First-principles data

CaB2C2 (space group I4/mcm); r2SCAN; K_0 142 GPa